Relaxed structures from a DFT study of interstitial H near the interface of Si3N4 on the polar faces of GaN

They can include metastable forms and reference structures, such as a clean host or a free molecule. Learned potentials proposed many of the starting structures, and made any amorphous part.

A periodic cell (Ga75H22N146Si50, charge -1), relaxed in r2SCAN:
293
Lattice="11.4786 0 0 -0.4415 11.4701 0 -0.2932 -0.2245 23.9293" pbc="T T T"
H 7.252 10.296 0.022
N 10.158 1.229 0.44
N 0.029 6.63 0.538
N 9.177 4.404 0.681
N 1.683 0.431 0.821
N 6.99 1.961 0.78
N 3.836 2.712 0.834
N 0.759 3.566 0.831
N 6.129 4.98 0.757
N 3.056 5.778 0.845
N 2.165 8.86 0.824
N 10.536 9.637 0.778
N 4.3 11.09 0.779
N 8.3 7.358 0.919
N 5.264 8.079 0.887
N 7.417 10.402 1.012
Ga 8.733 2.495 1.251
Ga 10.13 7.843 1.346
Ga 9.232 10.972 1.325
Ga 6.528 0.273 1.448
Ga 0.402 1.676 1.357
Ga 5.693 3.169 1.403
Ga 10.946 4.874 1.414
Ga 4.748 6.262 1.409
Ga 1.783 7.031 1.358
Ga 0.838 10.186 1.386
Ga 3.366 0.898 1.452
Ga 2.582 4.089 1.458
Ga 7.84 5.564 1.455
Ga 3.916 9.336 1.491
Ga 6.995 8.614 1.565
N 0.354 1.74 3.325
N 8.794 2.498 3.258
N 10.96 4.833 3.327
N 1.69 7.094 3.335
N 10.101 7.851 3.301
N 9.219 10.939 3.3
N 6.531 0.196 3.396
N 3.469 0.942 3.394
N 5.658 3.26 3.356
N 2.57 4.002 3.392
N 7.866 5.554 3.369
N 4.812 6.317 3.372
N 3.911 9.362 3.405
N 0.81 10.129 3.354
N 6.999 8.612 3.464
Ga 1.677 0.455 3.998
Ga 10.094 1.239 3.999
Ga 7.011 1.995 3.962
Ga 3.904 2.729 4.013
Ga 0.801 3.509 3.989
Ga 9.198 4.266 3.968
Ga 6.095 5.031 4.022
Ga 3.021 5.809 3.978
Ga -0.055 6.606 4.006
Ga 8.351 7.335 4.023
Ga 2.119 8.868 4.015
Ga 10.53 9.646 3.984
Ga 7.455 10.427 4.014
Ga 5.226 8.079 4.064
Ga 4.342 11.156 4.056
N 7.007 1.982 5.925
N 3.914 2.729 5.947
N 0.805 3.517 5.929
N 9.187 4.269 5.902
N 3.015 5.809 5.926
N -0.07 6.588 5.937
N 10.528 9.646 5.94
N 1.682 0.469 5.964
N 10.099 1.228 5.959
N 6.101 5.034 5.958
N 8.345 7.343 5.959
N 5.223 8.089 5.993
N 2.129 8.892 5.953
N 7.456 10.412 5.961
N 4.344 11.156 5.994
Ga 6.559 0.206 6.603
Ga 3.447 0.966 6.623
Ga 8.762 2.493 6.587
Ga 5.672 3.241 6.592
Ga 2.587 4.014 6.572
Ga 10.956 4.79 6.557
Ga 7.873 5.552 6.567
Ga 4.762 6.294 6.624
Ga 1.707 7.096 6.578
Ga 10.111 7.87 6.623
Ga 7.003 8.62 6.586
Ga 3.892 9.368 6.615
Ga 0.808 10.161 6.629
Ga 9.221 10.915 6.619
Ga 0.385 1.758 6.654
N 8.752 2.485 8.536
N 5.685 3.228 8.54
N 2.646 3.961 8.483
N 10.896 4.783 8.46
N 7.848 5.572 8.501
N 1.719 7.148 8.49
N 6.995 8.622 8.525
N 6.55 0.189 8.561
N 3.454 0.951 8.576
N 0.402 1.785 8.622
N 4.744 6.279 8.563
N 10.125 7.889 8.566
N 3.899 9.358 8.551
N 0.814 10.178 8.598
N 9.222 10.916 8.576
Ga 9.176 4.3 9.113
Ga 8.346 7.351 9.124
Ga 5.223 8.062 9.143
Ga 10.109 1.247 9.2
Ga 7 1.972 9.19
Ga 3.914 2.736 9.2
Ga 6.098 5.024 9.156
Ga 2.9 5.758 9.237
Ga -0.003 6.529 9.168
Ga 2.13 8.875 9.212
Ga 7.45 10.393 9.186
Ga 4.322 11.134 9.176
Ga 1.698 0.48 9.291
Ga 0.864 3.658 9.287
Ga 10.55 9.668 9.282
H 1.229 5.239 9.888
N 9.209 4.344 11.046
N 8.338 7.384 11.042
N 10.058 1.243 11.14
N 6.153 4.985 11.111
N -0.097 6.673 11.101
N 5.251 8.052 11.083
N 4.279 11.092 11.116
N 6.995 1.959 11.162
N 3.898 2.76 11.168
N 3.049 5.813 11.2
N 2.143 8.829 11.177
N 7.43 10.394 11.155
N 1.727 0.425 11.288
N 10.552 9.755 11.323
N 0.812 3.459 11.356
Ga 6.479 0.152 11.713
Ga 8.78 2.572 11.693
Ga 10.984 4.868 11.656
Ga 7.884 5.623 11.708
Ga 4.82 6.254 11.72
Ga 10.077 7.918 11.748
Ga 6.996 8.591 11.706
Ga 3.928 9.276 11.744
Ga 5.669 3.223 11.769
Ga 1.671 7.039 11.814
Ga 3.5 0.972 11.851
Ga 0.337 1.674 11.912
Ga 2.592 4.055 11.936
Ga 9.125 11.005 11.858
Ga 0.93 10.1 12.003
H 0.136 1.365 13.433
N 6.096 -0.036 13.544
H 3.853 1.147 13.454
N 8.944 2.951 13.553
N 10.786 5.207 13.599
N 8.083 5.779 13.633
N 5.036 6.094 13.62
N 6.981 8.287 13.603
N 9.989 7.836 13.652
N 4.056 8.669 13.75
N 2.96 4.269 13.814
N 1.397 7.125 13.75
N 9.013 -0.01 13.937
N 5.579 3.132 13.863
H -0.016 4.544 14.003
N 1.572 9.812 13.966
H 6.552 3.369 14.09
Si 9.149 4.574 14.081
H 4.261 9.611 14.12
Si 8.397 7.42 14.153
Si 5.496 7.606 14.201
Si -0.225 6.841 14.266
H 0.44 2.641 14.45
Si 4.565 4.642 14.36
Si 5.559 1.308 14.542
Si 2.381 8.329 14.483
H 9.315 10.963 14.475
Si 6.949 11.166 14.619
Si 8.818 1.708 14.706
N 0.548 3.38 15.15
N 7.233 1.365 15.265
Si 2.173 3.891 15.267
Si 0.89 10.589 15.255
N 1.515 0.795 15.515
N 10.665 10.633 15.683
N 9.196 4.322 15.751
N 4.643 0.435 15.904
N 10.081 1.826 15.914
N 3.362 2.721 15.857
N 5.689 7.641 15.916
N 8.461 7.848 15.867
N 6.585 10.165 15.934
N -0.39 6.785 16.022
N 4.711 4.817 16.097
Si 10.606 3.449 16.168
N 2.8 8.032 16.178
Si -0.114 0.796 16.278
Si 3.015 1.159 16.286
H 9.047 5.115 16.36
N 1.949 5.239 16.403
Si 7.034 8.58 16.446
Si 9.802 7.577 16.901
Si 4.37 7.917 16.907
N 1.284 10.02 16.903
Si 5.264 10.852 16.916
Si 4.535 3.325 16.982
H 6.406 2.033 17.051
Si 3.446 5.378 17.204
Si 0.497 5.743 17.152
Si -0.367 10.19 17.302
N 4.245 9.565 17.541
N 11.068 4.197 17.611
Si 2.507 9.157 17.604
N 5.691 2.34 17.718
H 6.806 6.038 17.84
N 2.589 1.334 17.936
N 10.3 8.907 17.947
N -0.152 0.308 18.007
N 9.393 6.427 18.094
N 4.059 6.684 18.105
N 6.854 0.108 18.176
N 3.495 3.987 18.203
N 7.085 8.756 18.16
H 2.034 0.598 18.343
H 8.747 2.124 18.631
N 0.602 6.734 18.593
Si 7.922 5.981 18.796
Si 2.665 2.718 18.936
Si 7.369 10.348 18.884
Si 10.056 3.875 19.047
Si 5.916 1.261 19.149
N 9.635 2.194 19.124
N 8.349 4.414 19.332
N 2.103 8.838 19.341
Si 10.358 0.675 19.421
Si 10.563 6.501 19.375
N 8.975 10.661 19.511
Si 10.108 9.286 19.648
Si 6.499 8.114 19.723
Si 4.273 6.264 19.826
Si 1.602 7.256 19.944
N 4.974 -0.074 19.953
N 1.288 3.015 19.962
N 3.8 2.293 20.13
N 10.921 4.964 20.075
N 5.425 4.891 20.166
N 2.562 5.847 20.276
N 7.495 6.849 20.251
N 9.897 7.76 20.322
N 4.892 7.912 20.277
N 6.635 9.744 20.321
N 6.393 2.462 20.367
Si 7.111 4.025 20.434
N 2.138 0.308 20.513
Si 1.117 4.641 20.611
N -0.031 9.878 20.605
Si 1.715 10.053 20.588
Si 3.772 0.731 20.797
Si 4.89 3.358 20.754
Si 4.777 9.728 20.806
N 10.984 0.927 21.137
Si 1.126 1.588 21.055
H -0.391 10.694 21.119
Si 8.691 7.362 21.473
H 0.163 8.224 21.524
N 0.702 7.359 21.564
N 3.135 9.867 21.68
Si 7.256 10.087 21.919
N 8.359 0.277 22.148
N 7.361 4.292 22.171
N 0.768 4.822 22.319
N 8.201 8.738 22.32
N 4.514 3.63 22.412
N 9.543 6.017 22.361
N 5.526 10.139 22.406
H 7.562 0.811 22.518
N 4.075 0.932 22.473
Si 9.8 1.251 22.503
N 1.673 2.296 22.534
N 10.117 3.026 22.517
H 5.495 6.114 22.555
Si -0.166 6.231 22.651
Si 8.965 4.388 22.837
Si 5.784 4.717 22.94
Si 3.426 2.399 23.045
Si 0.377 3.345 23.042
Si 4.049 10.821 22.962
H 1.931 8.638 23.732
H 10.17 9.402 23.687
H 7.949 7.294 23.84
H 5.013 7.913 23.797

A periodic cell (Ga75H22N146Si50, charge -1), relaxed in r2SCAN:
293
Lattice="11.4786 0 0 -0.4415 11.4701 0 -0.2932 -0.2245 23.9293" pbc="T T T"
H 7.239 10.302 0.016
N 10.163 1.234 0.438
N 0.036 6.633 0.543
N 9.184 4.409 0.682
N 1.688 0.432 0.825
N 6.993 1.969 0.781
N 3.837 2.718 0.837
N 0.762 3.57 0.833
N 6.132 4.986 0.76
N 3.057 5.782 0.85
N 2.17 8.859 0.833
N 10.543 9.638 0.776
N 4.303 11.093 0.781
N 8.305 7.364 0.922
N 5.265 8.084 0.889
N 7.418 10.408 1.003
Ga 8.737 2.502 1.25
Ga 10.138 7.844 1.349
Ga 9.234 10.971 1.312
Ga 6.531 0.278 1.446
Ga 0.409 1.681 1.355
Ga 5.693 3.174 1.405
Ga 10.951 4.878 1.419
Ga 4.75 6.267 1.414
Ga 1.787 7.032 1.373
Ga 0.845 10.186 1.388
Ga 3.371 0.902 1.454
Ga 2.583 4.095 1.464
Ga 7.846 5.568 1.456
Ga 3.919 9.342 1.5
Ga 6.997 8.621 1.559
N 0.365 1.745 3.325
N 8.8 2.506 3.255
N 10.97 4.837 3.332
N 10.113 7.849 3.304
N 9.222 10.934 3.285
N 6.534 0.2 3.391
N 3.476 0.946 3.397
N 5.652 3.264 3.356
N 2.567 4.011 3.4
N 7.876 5.558 3.369
N 4.813 6.323 3.377
N 1.696 7.092 3.354
N 3.913 9.368 3.415
N 0.819 10.126 3.357
N 7 8.621 3.458
Ga 1.685 0.452 3.993
Ga 10.1 1.234 3.976
Ga 7.013 2 3.956
Ga 3.894 2.737 4.017
Ga 0.801 3.514 4.003
Ga 9.212 4.273 3.975
Ga 6.102 5.035 4.014
Ga 3.029 5.81 3.997
Ga -0.05 6.602 4.025
Ga 8.355 7.346 4.01
Ga 2.126 8.864 4.03
Ga 10.535 9.649 3.978
Ga 7.456 10.435 4.012
Ga 5.232 8.084 4.068
Ga 4.35 11.162 4.064
N 10.112 1.21 5.921
N 7.009 1.996 5.909
N 9.214 4.28 5.911
N 6.117 5.037 5.942
N 8.35 7.366 5.937
N 10.536 9.647 5.932
N 1.693 0.455 5.957
N 3.882 2.741 5.951
N 0.801 3.514 5.953
N 3.03 5.807 5.954
N -0.063 6.579 5.967
N 5.232 8.094 5.997
N 2.137 8.876 5.974
N 7.455 10.428 5.959
N 4.354 11.165 6.004
Ga 7.888 5.569 6.546
Ga 6.569 0.234 6.627
Ga 3.45 0.968 6.625
Ga 0.383 1.731 6.624
Ga 8.781 2.484 6.554
Ga 5.657 3.245 6.569
Ga 2.571 4.025 6.606
Ga 10.963 4.785 6.616
Ga 4.799 6.291 6.63
Ga 1.716 7.083 6.606
Ga 10.107 7.879 6.605
Ga 7.009 8.636 6.584
Ga 3.905 9.374 6.624
Ga 0.814 10.151 6.626
Ga 9.222 10.913 6.61
N 7.898 5.643 8.449
N 8.838 2.437 8.459
N 5.575 3.221 8.476
N 1.721 7.086 8.544
N 6.997 8.656 8.525
N 6.564 0.25 8.581
N 3.442 0.955 8.576
N 0.413 1.721 8.595
N 2.55 4.026 8.56
N 10.953 4.784 8.561
N 4.816 6.269 8.569
N 10.125 7.911 8.552
N 3.906 9.362 8.561
N 0.826 10.147 8.595
N 9.228 10.894 8.569
Ga -0.061 6.584 9.143
Ga 8.341 7.38 9.114
Ga 5.246 8.069 9.146
Ga 10.109 1.214 9.179
Ga 7.031 2.117 9.223
Ga 3.872 2.75 9.202
Ga 0.806 3.523 9.241
Ga 9.098 4.266 9.163
Ga 6.208 4.937 9.194
Ga 3.033 5.797 9.202
Ga 2.144 8.858 9.224
Ga 7.439 10.431 9.189
Ga 4.346 11.16 9.176
Ga 1.717 0.439 9.287
Ga 10.555 9.675 9.284
H 7.45 3.738 9.808
N 8.347 7.378 11.037
N 10.065 1.252 11.13
N 9.247 4.362 11.105
N -0.053 6.649 11.066
N 5.244 8.06 11.087
N 4.276 11.099 11.117
N 6.986 1.92 11.227
N 3.902 2.764 11.168
N 0.838 3.53 11.246
N 6.102 5.026 11.168
N 2.996 5.811 11.153
N 2.148 8.842 11.185
N 7.433 10.39 11.162
N 1.724 0.436 11.278
N 10.559 9.747 11.321
Ga 6.476 0.14 11.735
Ga 8.767 2.579 11.702
Ga 10.986 4.88 11.671
Ga 7.87 5.617 11.718
Ga 4.777 6.274 11.726
Ga 10.09 7.901 11.733
Ga 7.002 8.585 11.704
Ga 3.933 9.294 11.748
Ga 5.682 3.227 11.777
Ga 1.675 7.062 11.818
Ga 3.503 0.978 11.855
Ga 0.348 1.721 11.852
Ga 2.611 4.055 11.919
Ga 9.127 11.009 11.853
Ga 0.93 10.112 12.008
H 0.205 1.524 13.392
H 3.824 1.144 13.453
N 6.081 -0.051 13.567
N 8.96 2.952 13.564
N 10.808 5.214 13.609
N 8.087 5.781 13.645
N 4.983 6.118 13.631
N 9.999 7.829 13.637
N 6.984 8.285 13.603
N 1.407 7.136 13.748
N 2.947 4.267 13.805
N 4.061 8.691 13.754
N 9.016 -0.006 13.94
N 5.569 3.135 13.88
H -0.002 4.551 14.029
N 1.571 9.822 13.968
H 6.541 3.375 14.106
Si 9.159 4.577 14.083
H 4.27 9.635 14.117
Si 8.402 7.421 14.153
Si 5.493 7.618 14.205
Si -0.214 6.847 14.271
Si 4.553 4.648 14.36
H 0.438 2.659 14.452
Si 2.391 8.343 14.484
H 9.315 10.962 14.479
Si 5.566 1.31 14.555
Si 6.951 11.167 14.624
Si 8.823 1.711 14.711
N 0.548 3.387 15.164
N 7.237 1.368 15.266
Si 2.171 3.897 15.269
Si 0.892 10.597 15.259
N 1.513 0.803 15.515
N 10.668 10.639 15.689
N 9.203 4.332 15.755
N 4.643 0.445 15.915
N 10.081 1.831 15.924
N 3.359 2.731 15.86
N 5.696 7.649 15.919
N 8.472 7.862 15.864
N 6.594 10.172 15.944
N -0.383 6.796 16.026
N 4.707 4.825 16.096
Si 10.605 3.455 16.177
N 2.805 8.042 16.179
Si -0.112 0.802 16.284
Si 3.014 1.168 16.288
H 9.054 5.128 16.36
N 1.95 5.249 16.403
Si 7.041 8.586 16.449
Si 9.807 7.587 16.903
Si 4.376 7.924 16.909
N 1.291 10.03 16.906
Si 5.267 10.859 16.922
Si 4.534 3.334 16.983
H 6.409 2.046 17.055
Si 3.446 5.387 17.205
Si 0.499 5.75 17.156
Si -0.362 10.197 17.307
N 4.251 9.571 17.546
N 11.07 4.206 17.618
Si 2.512 9.164 17.607
N 5.693 2.352 17.721
H 6.81 6.045 17.842
N 2.588 1.344 17.938
N -0.146 0.314 18.012
N 10.307 8.915 17.952
N 9.398 6.436 18.095
N 4.062 6.692 18.107
N 6.858 0.117 18.179
N 3.495 3.997 18.205
N 7.092 8.761 18.163
H 2.036 0.608 18.349
H 8.751 2.132 18.637
N 0.607 6.741 18.597
Si 7.927 5.989 18.798
Si 2.668 2.727 18.939
Si 7.373 10.356 18.885
N 9.639 2.201 19.129
Si 10.06 3.882 19.053
Si 5.918 1.27 19.151
N 8.353 4.422 19.336
N 2.107 8.845 19.344
Si 10.361 0.682 19.425
Si 10.567 6.509 19.378
N 8.979 10.668 19.514
Si 6.504 8.121 19.726
Si 10.112 9.293 19.652
Si 4.277 6.272 19.828
Si 1.606 7.264 19.948
N 4.977 -0.066 19.955
N 1.291 3.023 19.965
N 3.804 2.3 20.131
N 10.924 4.973 20.08
N 5.428 4.898 20.169
N 2.566 5.856 20.279
N 7.5 6.856 20.254
N 9.902 7.768 20.325
N 4.896 7.919 20.279
N 6.638 9.752 20.322
N 6.397 2.471 20.369
Si 7.114 4.034 20.438
N 2.141 0.315 20.514
Si 1.121 4.649 20.615
N -0.027 9.885 20.609
Si 1.718 10.06 20.59
Si 3.775 0.739 20.799
Si 4.894 3.365 20.757
Si 4.781 9.736 20.807
N 10.988 0.933 21.139
Si 1.129 1.595 21.057
H -0.386 10.701 21.122
Si 8.696 7.369 21.476
H 0.167 8.231 21.528
N 0.707 7.366 21.568
N 3.139 9.874 21.681
Si 7.26 10.095 21.92
N 8.362 0.286 22.149
N 7.364 4.301 22.174
N 0.773 4.829 22.323
N 8.206 8.746 22.321
N 4.517 3.637 22.415
N 9.548 6.026 22.366
N 5.53 10.147 22.407
H 7.565 0.82 22.517
N 4.078 0.938 22.475
Si 9.803 1.258 22.505
N 1.675 2.301 22.537
N 10.121 3.034 22.517
H 5.496 6.12 22.559
Si -0.16 6.238 22.656
Si 8.97 4.396 22.838
Si 5.787 4.724 22.944
Si 3.428 2.405 23.048
Si 0.38 3.352 23.044
Si 4.051 10.826 22.964
H 1.937 8.631 23.741
H 10.184 9.398 23.684
H 7.958 7.298 23.842
H 5.007 7.917 23.799

A periodic cell (Ga75H22N146Si50, charge -1), relaxed in r2SCAN:
293
Lattice="11.4786 0 0 -0.4415 11.4701 0 -0.2932 -0.2245 23.9293" pbc="T T T"
H 7.232 10.308 0.018
N 10.159 1.229 0.438
N 0.031 6.628 0.539
N 9.18 4.402 0.681
N 1.687 0.43 0.825
N 6.991 1.96 0.783
N 3.836 2.711 0.836
N 0.76 3.563 0.833
N 6.127 4.978 0.761
N 3.055 5.776 0.843
N 2.168 8.855 0.824
N 10.537 9.636 0.775
N 4.301 11.089 0.783
N 8.3 7.356 0.918
N 5.261 8.078 0.887
N 7.413 10.404 1.006
Ga 8.733 2.496 1.253
Ga 10.131 7.841 1.343
Ga 9.228 10.971 1.316
Ga 0.403 1.672 1.356
Ga 5.692 3.165 1.407
Ga 10.948 4.872 1.416
Ga 4.745 6.262 1.411
Ga 1.784 7.028 1.362
Ga 0.843 10.181 1.382
Ga 6.528 0.274 1.455
Ga 3.369 0.899 1.457
Ga 2.585 4.089 1.46
Ga 7.842 5.561 1.455
Ga 3.914 9.336 1.498
Ga 6.994 8.614 1.555
N 0.354 1.734 3.325
N 8.793 2.502 3.26
N 10.967 4.83 3.328
N 1.692 7.089 3.34
N 10.104 7.85 3.297
N 0.82 10.122 3.349
N 9.215 10.942 3.289
N 6.532 0.196 3.403
N 3.473 0.945 3.402
N 5.654 3.253 3.359
N 2.574 4.003 3.396
N 7.868 5.549 3.368
N 4.806 6.319 3.374
N 3.908 9.362 3.413
N 6.998 8.614 3.454
Ga 1.681 0.447 3.992
Ga 10.089 1.24 3.996
Ga 7.014 1.996 3.971
Ga 3.9 2.732 4.028
Ga 0.807 3.502 3.985
Ga 9.207 4.267 3.975
Ga 6.091 5.027 4.009
Ga 3.018 5.808 3.992
Ga -0.054 6.602 4.009
Ga 8.348 7.336 4.01
Ga 2.119 8.857 4.028
Ga 10.531 9.655 3.964
Ga 7.455 10.423 4.015
Ga 5.23 8.081 4.065
Ga 4.343 11.155 4.063
N 7.012 1.987 5.936
N 0.822 3.495 5.924
N 9.211 4.277 5.912
N 6.09 5.027 5.936
N 3.009 5.806 5.949
N -0.074 6.583 5.942
N 8.342 7.344 5.937
N 10.532 9.671 5.908
N 1.691 0.455 5.957
N 10.09 1.234 5.954
N 3.902 2.737 5.973
N 5.23 8.092 5.995
N 2.127 8.867 5.973
N 7.455 10.408 5.962
N 4.344 11.154 6.003
Ga 7.864 5.549 6.541
Ga 6.565 0.206 6.61
Ga 3.447 0.962 6.626
Ga 0.381 1.73 6.625
Ga 8.767 2.511 6.612
Ga 5.672 3.242 6.595
Ga 2.576 4.019 6.602
Ga 10.988 4.775 6.565
Ga 4.773 6.297 6.607
Ga 1.689 7.078 6.62
Ga 10.103 7.898 6.577
Ga 7.014 8.612 6.604
Ga 3.893 9.362 6.623
Ga 0.809 10.15 6.624
Ga 9.216 10.92 6.614
N 7.787 5.544 8.439
N 5.66 3.22 8.543
N 11.058 4.718 8.474
N 4.756 6.29 8.55
N 10.128 8.013 8.482
N 7.022 8.601 8.54
N 6.554 0.192 8.567
N 3.452 0.961 8.579
N 0.4 1.708 8.597
N 8.766 2.542 8.555
N 2.596 4.009 8.557
N 1.664 7.074 8.554
N 3.892 9.345 8.56
N 0.837 10.159 8.593
N 9.21 10.944 8.571
Ga 6.098 5.011 9.144
Ga 5.253 8.074 9.144
Ga 10.078 1.262 9.197
Ga 7.013 1.989 9.189
Ga 3.903 2.743 9.218
Ga 0.849 3.497 9.226
Ga 9.231 4.425 9.158
Ga 2.979 5.806 9.201
Ga -0.183 6.571 9.167
Ga 8.424 7.277 9.154
Ga 2.12 8.835 9.225
Ga 7.452 10.378 9.186
Ga 4.323 11.133 9.175
Ga 1.717 0.439 9.288
Ga 10.552 9.713 9.264
H 9.663 6.097 9.737
N 10.067 1.238 11.144
N 9.184 4.295 11.102
N 6.143 4.988 11.105
N -0.017 6.648 11.107
N 8.314 7.415 11.086
N 5.24 8.05 11.087
N 4.276 11.095 11.115
N 6.987 1.956 11.163
N 3.897 2.757 11.178
N 0.826 3.529 11.235
N 3.013 5.8 11.152
N 2.148 8.836 11.189
N 7.427 10.403 11.16
N 1.723 0.432 11.28
N 10.558 9.741 11.315
Ga 10.95 4.877 11.649
Ga 6.476 0.156 11.711
Ga 8.767 2.544 11.719
Ga 7.882 5.628 11.713
Ga 4.803 6.25 11.703
Ga 10.092 7.89 11.734
Ga 6.983 8.605 11.723
Ga 3.929 9.284 11.749
Ga 5.672 3.224 11.77
Ga 1.693 7.052 11.836
Ga 3.497 0.967 11.861
Ga 0.35 1.719 11.853
Ga 2.598 4.054 11.919
Ga 9.132 10.992 11.853
Ga 0.925 10.102 12.004
H 0.211 1.531 13.394
N 6.096 -0.03 13.545
H 3.82 1.133 13.456
N 8.933 2.936 13.577
N 10.788 5.195 13.598
N 8.075 5.773 13.645
N 5.007 6.096 13.607
N 9.997 7.821 13.643
N 6.974 8.289 13.62
N 2.946 4.262 13.803
N 1.408 7.118 13.766
N 4.055 8.673 13.758
N 9.014 -0.015 13.948
N 5.575 3.129 13.866
H -0.018 4.53 14.007
N 1.568 9.81 13.971
H 6.547 3.37 14.092
Si 9.142 4.565 14.086
H 4.263 9.613 14.13
Si 8.398 7.416 14.15
Si 5.49 7.602 14.204
Si -0.22 6.831 14.268
Si 4.554 4.639 14.353
H 0.437 2.652 14.453
Si 2.383 8.331 14.493
H 9.311 10.952 14.487
Si 5.569 1.307 14.555
Si 6.947 11.157 14.62
Si 8.816 1.698 14.727
N 0.546 3.383 15.164
N 7.23 1.354 15.282
Si 2.169 3.892 15.268
Si 0.889 10.588 15.259
N 1.51 0.795 15.513
N 10.665 10.632 15.69
N 9.197 4.324 15.758
N 4.641 0.435 15.907
N 10.082 1.824 15.928
N 3.36 2.722 15.853
N 5.687 7.631 15.919
N 8.466 7.851 15.865
N 6.58 10.16 15.935
N -0.389 6.781 16.024
N 4.705 4.817 16.089
Si 10.604 3.449 16.177
N 2.8 8.033 16.187
Si -0.112 0.795 16.287
Si 3.012 1.16 16.284
H 9.053 5.121 16.363
N 1.95 5.24 16.404
Si 7.033 8.574 16.444
Si 9.803 7.576 16.902
Si 4.372 7.915 16.913
N 1.287 10.023 16.907
Si 5.264 10.851 16.92
Si 4.534 3.325 16.979
H 6.407 2.033 17.053
Si 3.446 5.379 17.204
Si 0.497 5.741 17.155
Si -0.365 10.188 17.308
N 4.247 9.565 17.546
N 11.068 4.197 17.618
Si 2.509 9.158 17.609
N 5.69 2.341 17.718
H 6.808 6.035 17.841
N 2.588 1.336 17.934
N -0.147 0.305 18.014
N 10.304 8.905 17.95
N 9.395 6.426 18.095
N 4.062 6.681 18.109
N 6.855 0.107 18.177
N 3.496 3.987 18.201
N 7.084 8.753 18.159
H 2.035 0.599 18.344
H 8.748 2.124 18.637
N 0.604 6.733 18.596
Si 7.924 5.98 18.797
Si 2.667 2.718 18.937
Si 7.37 10.346 18.884
Si 5.915 1.261 19.15
N 9.636 2.192 19.129
Si 10.058 3.874 19.053
N 8.35 4.413 19.337
N 2.104 8.837 19.345
Si 10.358 0.673 19.425
Si 10.564 6.5 19.377
N 8.976 10.659 19.512
Si 6.5 8.113 19.723
Si 10.109 9.284 19.651
Si 4.274 6.263 19.829
Si 1.603 7.255 19.947
N 4.974 -0.075 19.955
N 1.29 3.015 19.964
N 3.802 2.291 20.129
N 10.922 4.964 20.08
N 5.426 4.889 20.169
N 2.563 5.846 20.279
N 7.496 6.848 20.252
N 9.899 7.759 20.325
N 4.892 7.91 20.279
N 6.636 9.742 20.322
N 6.395 2.462 20.368
Si 7.112 4.025 20.438
N 2.139 0.306 20.514
Si 1.119 4.64 20.614
N -0.031 9.877 20.609
Si 1.715 10.051 20.591
Si 3.773 0.73 20.799
Si 4.891 3.356 20.756
Si 4.778 9.727 20.808
N 10.986 0.925 21.139
Si 1.127 1.587 21.056
H -0.39 10.693 21.122
Si 8.692 7.36 21.474
H 0.164 8.222 21.527
N 0.704 7.357 21.567
N 3.136 9.866 21.683
Si 7.258 10.085 21.92
N 8.36 0.277 22.149
N 7.361 4.291 22.174
N 0.77 4.82 22.322
N 8.203 8.737 22.32
N 4.514 3.628 22.413
N 9.544 6.016 22.363
N 5.528 10.139 22.407
H 7.563 0.811 22.518
N 4.076 0.93 22.474
Si 9.8 1.251 22.504
N 1.673 2.293 22.536
N 10.118 3.026 22.517
H 5.494 6.111 22.56
Si -0.165 6.229 22.653
Si 8.966 4.387 22.838
Si 5.783 4.715 22.944
Si 3.426 2.397 23.047
Si 0.378 3.344 23.044
Si 4.05 10.82 22.965
H 1.938 8.629 23.732
H 10.173 9.399 23.684
H 7.95 7.288 23.837
H 5.002 7.911 23.797
